Simulation summary

| compound | space group | system | functional | remark | result |
|---|---|---|---|---|---|
| Cl4 Cr3 In1 O4 | Pmm2, #25 | 2D sheet, 1 layer | rVV10 | - | enthalpy of formation -1.64 eV/atom |
| manganese selenide (MnSe) | Fm-3m, #225 | (0 0 1) surface plane, 10.5 Å film | DFT (PBEsol) | not the ground state | γ_surf 0.40 J m-2 |
| MgZnSe2 | P63mc | (10-10) surface, 3.6 Å film | DFT-LDA | - | calculated minimum direct band gap 2.417 eV |
| ordered Al0.25Ga0.75N | Cm, #8 | (0 1 0) surface plane, 7.9 Å film | HSEsol | - | ionization potential (IP) 6.62 eV |
| ordered Sn0.2Si0.7Ge0.1 | Cm, #8 | - | MACE-MPA-0 (machine-learned potential) | - | G_VRH 33.55 GPa; VRH-averaged elastic modulus E 87.71 GPa; highest zone-center phonon frequency of the computed cell 415.1 cm^-1; mixing enthalpy with respect to C2/m SnGe4 and C2/m SnSi4 9.036 meV per atom; ν (Hill average) 0.307; theoretical Vickers hardness (Hv, empirical model) 5.067 GPa |
| ordered CdSe0.5Te0.5 | P3m1, #156 | Bi-on-Te substitution, 1 in 9 | DFT (PBE) | doubtful | total spin magnetic moment of the cell 0.005 μB; maximum spin magnetic moment on a single atom 0.000 μB |
| tantalum phosphide (TaP) | I4_1md, #109 | - | DFT (PBEsol) | - | volume 15.5 A^3/atom |
| In1 N3 Sc1 Y1 | P3m1, #156 | Pb-on-In substitution, 1 in 4 | DFT (PBEsol) | doubtful: the moment doesn't fit the electron count, so bands are partly filled on this k-mesh | calculated widest band gap in the vicinity of the Fermi level 0.535 eV; calculated electronic gap between occupied and empty levels 0.000 eV |